Computed values

Within r2SCAN, La₃YGe₂ (space group Immm) is found to have an unscreened plasma frequency of 2.38 eV, an RMS Fermi velocity of 3.16 ×10⁵ m/s, a ρ0 × λ of 28.5 ×10⁻¹⁶ Ω m², a lowest plasma frequency ωp of 1.13 eV, a highest plasma frequency ωp in any direction of 2.82 eV and a resistivity scaling figure of merit ρλ for the best axis of 20.4 ×10⁻¹⁶ Ω m².
Ca₃Pd₂Al₂ (space group Pbcm) was studied in r2SCAN, where its unscreened plasma frequency equals 2.24 eV, its RMS Fermi velocity equals 3.09 ×10⁵ m/s, its ρ0 × λ equals 34.1 ×10⁻¹⁶ Ω m², its lowest plasma frequency ωp equals 1.48 eV, its highest plasma frequency ωp in any direction equals 2.97 eV and its resistivity scaling figure of merit ρλ for the best axis equals 22.2 ×10⁻¹⁶ Ω m².
Within r2SCAN+rVV10, Na₂PtBr₅ (space group Cmcm) is found to have an unscreened plasma frequency of 2.57 eV, an RMS Fermi velocity of 10.9 ×10⁵ m/s, a ρ0 × λ of 80.9 ×10⁻¹⁶ Ω m², a lowest plasma frequency ωp of 0.10 eV, a highest plasma frequency ωp in any direction of 4.44 eV and a resistivity scaling figure of merit ρλ for the best axis of 27.0 ×10⁻¹⁶ Ω m².
Sc₃Ni₈Al (space group R3m) was studied in r2SCAN, where its unscreened plasma frequency equals 2.92 eV, its RMS Fermi velocity equals 2.28 ×10⁵ m/s, its ρ0 × λ equals 13.7 ×10⁻¹⁶ Ω m², its lowest plasma frequency ωp equals 2.57 eV, its highest plasma frequency ωp in any direction equals 3.09 eV and its resistivity scaling figure of merit ρλ for the best axis equals 12.5 ×10⁻¹⁶ Ω m².
NiPd₃Ga₂ (space group Ibam) was studied in r2SCAN, where its unscreened plasma frequency equals 5.39 eV, its RMS Fermi velocity equals 5.99 ×10⁵ m/s, its ρ0 × λ equals 10.6 ×10⁻¹⁶ Ω m², its lowest plasma frequency ωp equals 5.27 eV, its highest plasma frequency ωp in any direction equals 5.50 eV and its resistivity scaling figure of merit ρλ for the best axis equals 10.4 ×10⁻¹⁶ Ω m².
Ni2AlO4 (space group Imma) was studied in r2SCAN+U, where its unscreened plasma frequency equals 1.41 eV, its RMS Fermi velocity equals 2.05 ×10⁵ m/s, its ρ0 × λ equals 54.5 ×10⁻¹⁶ Ω m², its lowest plasma frequency ωp equals 0.98 eV, its highest plasma frequency ωp in any direction equals 1.88 eV and its resistivity scaling figure of merit ρλ for the best axis equals 36.0 ×10⁻¹⁶ Ω m².
ZrPtAl (space group P-62m) was studied in r2SCAN, where its unscreened plasma frequency equals 3.26 eV, its RMS Fermi velocity equals 3.41 ×10⁵ m/s, its ρ0 × λ equals 17.2 ×10⁻¹⁶ Ω m², its lowest plasma frequency ωp equals 2.45 eV, its highest plasma frequency ωp in any direction equals 4.46 eV and its resistivity scaling figure of merit ρλ for the best axis equals 9.48 ×10⁻¹⁶ Ω m².
Within r2SCAN, V₂Pd₈Si (space group Immm) is found to have an unscreened plasma frequency of 2.63 eV, an RMS Fermi velocity of 2.43 ×10⁵ m/s, a ρ0 × λ of 19.7 ×10⁻¹⁶ Ω m², a lowest plasma frequency ωp of 1.58 eV, a highest plasma frequency ωp in any direction of 3.63 eV and a resistivity scaling figure of merit ρλ for the best axis of 12.9 ×10⁻¹⁶ Ω m².
Ce₂UTaN₆ (space group P2₁/c) was studied in r2SCAN, where its unscreened plasma frequency equals 0.48 eV, its RMS Fermi velocity equals 0.51 ×10⁵ m/s, its ρ0 × λ equals 119 ×10⁻¹⁶ Ω m², its lowest plasma frequency ωp equals 0.39 eV, its highest plasma frequency ωp in any direction equals 0.54 eV and its resistivity scaling figure of merit ρλ for the best axis equals 99.3 ×10⁻¹⁶ Ω m².
CaFeCoB₂ (space group I4̄m2) was studied in r2SCAN, where its unscreened plasma frequency equals 1.56 eV, its RMS Fermi velocity equals 1.63 ×10⁵ m/s, its ρ0 × λ equals 35.6 ×10⁻¹⁶ Ω m², its lowest plasma frequency ωp equals 0.87 eV, its highest plasma frequency ωp in any direction equals 1.80 eV and its resistivity scaling figure of merit ρλ for the best axis equals 26.7 ×10⁻¹⁶ Ω m².
hexagonal Laves phase PuOs₂ was studied in r2SCAN, where its unscreened plasma frequency equals 2.91 eV, its RMS Fermi velocity equals 2.16 ×10⁵ m/s, its ρ0 × λ equals 15.0 ×10⁻¹⁶ Ω m², its lowest plasma frequency ωp equals 2.62 eV, its highest plasma frequency ωp in any direction equals 3.40 eV and its resistivity scaling figure of merit ρλ for the best axis equals 12.0 ×10⁻¹⁶ Ω m².
La₅Au₂Si₂ (space group Cmce) was studied in r2SCAN, where its unscreened plasma frequency equals 1.99 eV, its RMS Fermi velocity equals 2.26 ×10⁵ m/s, its ρ0 × λ equals 30.7 ×10⁻¹⁶ Ω m², its lowest plasma frequency ωp equals 1.76 eV, its highest plasma frequency ωp in any direction equals 2.11 eV and its resistivity scaling figure of merit ρλ for the best axis equals 27.8 ×10⁻¹⁶ Ω m².
Within r2SCAN, Sc₂RhGa₈ (space group P4/mmm) is found to have an unscreened plasma frequency of 5.15 eV, an RMS Fermi velocity of 7.58 ×10⁵ m/s, a ρ0 × λ of 15.0 ×10⁻¹⁶ Ω m², a lowest plasma frequency ωp of 4.19 eV, a highest plasma frequency ωp in any direction of 5.56 eV and a resistivity scaling figure of merit ρλ for the best axis of 13.1 ×10⁻¹⁶ Ω m².
CuAgAu3 (space group C2/m) was studied in r2SCAN, where its unscreened plasma frequency equals 7.55 eV, its RMS Fermi velocity equals 11.5 ×10⁵ m/s, its ρ0 × λ equals 10.3 ×10⁻¹⁶ Ω m², its lowest plasma frequency ωp equals 7.25 eV, its highest plasma frequency ωp in any direction equals 7.93 eV and its resistivity scaling figure of merit ρλ for the best axis equals 8.78 ×10⁻¹⁶ Ω m².
Pd₂Bi (space group I4/mmm) was studied in r2SCAN, where its unscreened plasma frequency equals 6.72 eV, its RMS Fermi velocity equals 9.07 ×10⁵ m/s, its ρ0 × λ equals 10.1 ×10⁻¹⁶ Ω m², its lowest plasma frequency ωp equals 6.67 eV, its highest plasma frequency ωp in any direction equals 6.81 eV and its resistivity scaling figure of merit ρλ for the best axis equals 9.79 ×10⁻¹⁶ Ω m².
InCr₂V₂Te₈ (space group Imm2) was studied in r2SCAN+rVV10, where its unscreened plasma frequency equals 0.44 eV, its RMS Fermi velocity equals 1.25 ×10⁵ m/s, its ρ0 × λ equals 357 ×10⁻¹⁶ Ω m², its lowest plasma frequency ωp equals 0.38 eV, its highest plasma frequency ωp in any direction equals 0.52 eV and its resistivity scaling figure of merit ρλ for the best axis equals 242 ×10⁻¹⁶ Ω m².
Within r2SCAN+rVV10, K₂Sc₂Bi₂S (space group I4/mmm) is found to have an unscreened plasma frequency of 1.44 eV, an RMS Fermi velocity of 3.79 ×10⁵ m/s, a ρ0 × λ of 93.2 ×10⁻¹⁶ Ω m², a lowest plasma frequency ωp of 1.25 eV, a highest plasma frequency ωp in any direction of 1.53 eV and a resistivity scaling figure of merit ρλ for the best axis of 86.7 ×10⁻¹⁶ Ω m².
CaCu₂Zn₂ (space group I4/mmm) was studied in r2SCAN, where its unscreened plasma frequency equals 6.01 eV, its RMS Fermi velocity equals 7.37 ×10⁵ m/s, its ρ0 × λ equals 10.6 ×10⁻¹⁶ Ω m², its lowest plasma frequency ωp equals 4.55 eV, its highest plasma frequency ωp in any direction equals 6.62 eV and its resistivity scaling figure of merit ρλ for the best axis equals 8.85 ×10⁻¹⁶ Ω m².
Within r2SCAN, Ca₈InGa₂ (space group Immm) is found to have an unscreened plasma frequency of 1.75 eV, an RMS Fermi velocity of 3.51 ×10⁵ m/s, a ρ0 × λ of 60.2 ×10⁻¹⁶ Ω m², a lowest plasma frequency ωp of 1.48 eV, a highest plasma frequency ωp in any direction of 2.04 eV and a resistivity scaling figure of merit ρλ for the best axis of 40.4 ×10⁻¹⁶ Ω m².
YSc₃C₂Te₂ (space group P3m1) was studied in r2SCAN, where its unscreened plasma frequency equals 2.31 eV, its RMS Fermi velocity equals 4.81 ×10⁵ m/s, its ρ0 × λ equals 48.0 ×10⁻¹⁶ Ω m², its lowest plasma frequency ωp equals 1.13 eV, its highest plasma frequency ωp in any direction equals 2.71 eV and its resistivity scaling figure of merit ρλ for the best axis equals 35.6 ×10⁻¹⁶ Ω m².
Within r2SCAN, AgAl₆ (space group R3̄) is found to have an unscreened plasma frequency of 8.77 eV, an RMS Fermi velocity of 11.8 ×10⁵ m/s, a ρ0 × λ of 8.11 ×10⁻¹⁶ Ω m², a lowest plasma frequency ωp of 8.71 eV, a highest plasma frequency ωp in any direction of 8.88 eV and a resistivity scaling figure of merit ρλ for the best axis of 7.85 ×10⁻¹⁶ Ω m².
Cu₅Ga₄ (space group P1̄) was studied in r2SCAN, where its unscreened plasma frequency equals 7.73 eV, its RMS Fermi velocity equals 10.4 ×10⁵ m/s, its ρ0 × λ equals 9.07 ×10⁻¹⁶ Ω m², its lowest plasma frequency ωp equals 6.51 eV, its highest plasma frequency ωp in any direction equals 8.45 eV and its resistivity scaling figure of merit ρλ for the best axis equals 7.56 ×10⁻¹⁶ Ω m².
Within r2SCAN, Pd₃AuBi (space group P2₁/m) is found to have an unscreened plasma frequency of 4.48 eV, an RMS Fermi velocity of 5.58 ×10⁵ m/s, a ρ0 × λ of 14.4 ×10⁻¹⁶ Ω m², a lowest plasma frequency ωp of 3.96 eV, a highest plasma frequency ωp in any direction of 5.16 eV and a resistivity scaling figure of merit ρλ for the best axis of 11.4 ×10⁻¹⁶ Ω m².
Mg₁₂In₃Ga (space group P4/mmm) was studied in r2SCAN, where its unscreened plasma frequency equals 7.27 eV, its RMS Fermi velocity equals 10.8 ×10⁵ m/s, its ρ0 × λ equals 10.4 ×10⁻¹⁶ Ω m², its lowest plasma frequency ωp equals 7.03 eV, its highest plasma frequency ωp in any direction equals 7.38 eV and its resistivity scaling figure of merit ρλ for the best axis equals 10.1 ×10⁻¹⁶ Ω m².